Calculated properties

Crystal & System & Functional & Remark & Relaxation volume for q = +3, E$_{F}$ at the VBM [Å^3] & ΔV$_{rel}$ (q = +3, E$_{F}$ = E$_{C}$) [Å^3] & Formation energy shift per percent of tensile biaxial (001) strain, q = +3, at E$_{F}$ = E$_{V}$ [meV/%] & dE_f/dε for uniaxial stress ∥ [110] (ε > 0 in tension, q = +3, E$_{F}$ = E$_{VBM}$, min. over orientations) [meV/%] & Maximum strain derivative of the defect formation energy over orientations, uniaxial tension along [110], charge state +3, Fermi level at the VBM [meV/%] \\
\hline
3C-CSi & O$_{C}$–P$_{Si}$, in its lowest form at each charge & r²SCAN & the pair may not be bound; not checked against measurements & -1.1 & -2.4 & 21 & -32 & 54 \\